Simulation summary

harmonic transition-state theory on RPBE//rev-vdW-DF2 run on C2H4* → CH2CH* + H* on Al/Ni-terminated NiAl(110) finished: log10 of the reverse rate constant in s⁻¹ at 300 °C, per site at unit coverages = 7.5, reactive sticking coefficient at 300 °C (log10) = -13.4
harmonic transition-state theory on rev-vdW-DF2 run on the reaction SiH3OC(CH3)(CHC(CH3)(O))* → acac* + SiH3* on Si-terminated PtSi(011) (axes b < a < c), acac: acetylacetonate (remark: this method missed its lab check on barriers; the saddle is mainly another motion than the bond's breaking) finished: log10 of the reverse rate constant in s⁻¹ at 300 °C, per site at unit coverages = -0.2, reactive sticking coefficient at 300 °C (log10) = 0.0
harmonic transition-state theory on optB88-vdW//rev-vdW-DF2 run on TaH* + H* → Ta* + H2* step on the Si-terminated (10-12) facet of TaSi2 (remark: the same calculation in rev-vdW-DF2 missed its lab check on barriers) finished: log10 of the reverse rate constant in s⁻¹ at 300 °C, per site at unit coverages = 6.5
harmonic transition-state theory on optB88-vdW//rev-vdW-DF2 run on the reaction WO2Cl2* + Al* → WO2Cl* + AlCl* on W(110) (remark: the same calculation in rev-vdW-DF2 missed its lab check on barriers; the barrier may be too low, as DFT didn't follow the whole path) finished: log10 of the reverse rate constant in s⁻¹ at 300 °C, per site at unit coverages = 5.3